## Sn2GeSi (P-4m2), under biaxial strain of -1.5% in the (001) plane
WC results
computed band gap: 0.00 eV